First-principles data

TiAg2Al (P4/mmm, No. 123) was studied in HSE06, where its bulk modulus equals 105 GPa.
Zr4V4SiGe3 (Pm, No. 6) was studied in PET-OMAD-S (machine-learned potential), where its bulk modulus equals 146 GPa.
Ce4Pt3Au (Pmm2) was studied in PET-OMat-S (machine-learned potential), where its bulk modulus equals 85 GPa.
Within MACE-MPA-0 (machine-learned potential), Ga3BN2As2 (Pm, No. 6) is found to have a bulk modulus of 73 GPa.
Within HSE06, Li2MgY3S6 (C2/m, No. 12) is found to have a bulk modulus of 64 GPa.
Within r2SCAN, Mn5Ni7 (Cmmm) is found to have a bulk modulus of 151 GPa.
Within HSE06, V2MoGe2 (P4/mbm, No. 127) is found to have a bulk modulus of 205 GPa.
Zr4GeC2Se (P-6m2) was studied in MACE-MPA-0 (machine-learned potential), where its bulk modulus equals 149 GPa.
Within MACE-MPA-0+D3(BJ) (machine-learned potential), NaLi2Rh3Te6 (R-3, No. 148) is found to have a bulk modulus of 64 GPa.
Sc5Ag4Zn (P4/mmm, No. 123) was studied in PET-OMAD-S (machine-learned potential), where its bulk modulus equals 83 GPa.
Within MACE-MPA-0 (machine-learned potential), V2Ni3Pd3 (Fmmm, No. 69) (using the V2Pd3Au3 cell parameters) is found to have a bulk modulus of 50 GPa.
Within PBEsol, Pd2In3Bi (Fmm2) is found to have a bulk modulus of 93 GPa.
Within r2SCAN, ScCu3P2 (P-3m1, No. 164) is found to have a bulk modulus of 126 GPa.
Within PBEsol, Tl2PdF3Br (Amm2, No. 38) is found to have a bulk modulus of 23 GPa.
Zr2CrTi2Mn (Cmcm, No. 63) was studied in PBEsol, where its bulk modulus equals 146 GPa.
SrPdF6 (R-3, No. 148) was studied in SevenNet-l3i5 (machine-learned potential), where its bulk modulus equals 22 GPa.